| Crystal | Space group | System | Method | Exfoliation energy per unit area from dispersion-uncorrected HSE06 [meV Å⁻²] |
|---|---|---|---|---|
| γ-InSe | - | scheme: MBD-FI, parts: layers | HSE06 without dispersion (on r²SCAN+rVV10's structures) | -1.2 |
| AlAsO3 | R-3 | scheme: MBD-FI, parts: layers | HSE06 without dispersion (on r²SCAN+D4's structures) | -3.0 |
| Al2CS | #164 | scheme: MBD-FI, parts: layers | HSE06 without dispersion (on r²SCAN+rVV10's structures) | -2.4 |
| HfBi | #129 | scheme: MBD-FI, parts: layers | HSE06 without dispersion (on r²SCAN+rVV10's structures) | 7.1 |
| MgRh2Te4 | C2/m | scheme: MBD-FI, parts: layers | HSE06 without dispersion (on r²SCAN's structures) | 4.9 |
| PS | #60 | scheme: MBD-FI, parts: layers | HSE06 without dispersion (on r²SCAN+D4's structures) | -1.2 |
| GeSeS | #14 | scheme: MBD-FI, parts: layers | HSE06 without dispersion (on r²SCAN+rVV10's structures) | -1.4 |
| GaTeBr | #58 | scheme: MBD-FI, parts: layers | HSE06 without dispersion (on r²SCAN+rVV10's structures) | -1.7 |
| IrTe2 | #164 | scheme: MBD-FI, parts: layers | the tool for HSE06 with many-body dispersion | 24.2 |
| tetradymite-type Sb2Te2Se | #166 | scheme: MBD-FI, parts: layers | HSE06 without dispersion (on r²SCAN+rVV10's structures) | 1.1 |
| Nb2NiS5 | #63 | scheme: MBD-FI, parts: layers | HSE06 without dispersion (on r²SCAN+rVV10's structures) | -1.9 |
| 4H-NbSe2 | #187 | scheme: MBD-FI, parts: layers | HSE06 without dispersion (on r²SCAN+rVV10's structures) | -2.0 |
| MnRhBi3 | #65 | scheme: MBD-FI, parts: layers | HSE06 without dispersion (on r²SCAN+rVV10's structures) | 9.5 |
| TaPtTe5 | #63 | scheme: MBD-FI, parts: layers | HSE06 without dispersion (on r²SCAN+rVV10's structures) | 0.7 |
| LiBiO2 | Ibam | scheme: MBD-FI, parts: layers | HSE06 without dispersion (on r²SCAN+rVV10's structures) | 3.2 |
| BiBr2F | #71 | scheme: MBD-FI, parts: layers | HSE06 without dispersion (on r²SCAN+rVV10's structures) | -1.9 |
| WSeS | P-3m1 | scheme: MBD-FI, parts: layers | HSE06 without dispersion (on r²SCAN+rVV10's structures) | -2.8 |